Computed values

1. CsAg3O4 (space group P4/mmm, tetragonal): DFT (r2SCAN) volume 20 Å³ per atom
2. Cs3Na2ZrAs3 (space group C2/m): DFT (PBE) volume 35 Å³ per atom
3. LaLuBi (space group I4/mmm, tetragonal): r²SCAN+rVV10 volume 31 Å³ per atom
4. Ta3N4 (space group I-43d, cubic): DFT (r2SCAN) volume 10 Å³ per atom
5. Lu2HgF8 (space group C2/m, monoclinic): DFT (PBEsol) volume 12 Å³ per atom
6. CsAg2F5 (space group C2/c): DFT (r2SCAN) volume 19 Å³ per atom
7. Mn4FeIr (space group P-1, triclinic): DFT (r2SCAN) volume 14 Å³ per atom
8. Lu4AgCu3O12 (space group Pm): DFT (PBEsol) volume 12 Å³ per atom